Crystal & System & Theory & Remark & Result \\
\hline
Hf(NEtMe)4 adsorbed on Ge(100)-(2×1), with one H on each dimer atom & molecular adsorption, coverage 0.39 nm⁻² & RPBE-D3//r²SCAN+rVV10 & not checked against measurements & electronic adsorption energy ΔE$_{ads}$, exothermic negative -0.69 eV \\
CO adsorbed on Si0.5Ge0.5(100)-(2×1), with one H on each dimer atom & coverage 0.82 per nm², intact & HSE06-D3//r²SCAN+rVV10 & not checked against measurements; one random arrangement of the alloy; at best metastable, as a reacted form is lower in r2SCAN+rVV10 & electronic adsorption energy ΔE$_{ads}$, exothermic negative -0.21 eV \\
WOCl$_{4}$ adsorbate on the clean (111) surface of copper & molecular adsorption, coverage 1.14 nm⁻² & rev-vdW-DF2 & the same calculation in r2SCAN+rVV10 missed its lab check; partly dissociated, with a bond stretched by over 18% & electronic adsorption energy ΔE$_{ads}$, exothermic negative -1.60 eV \\
atomic F on the bare surface of amorphous InGaZnO$_{4}$ & at an adsorbate coverage of 0.86 per square nanometre & HSE06-D3//r²SCAN+rVV10 & not checked against measurements; one small patch, and a learned potential made the glass & electronic adsorption energy ΔE$_{ads}$, exothermic negative -2.43 eV; adsorption energy using one-half the total energy of free F$_{2}$ as the zero -1.66 eV \\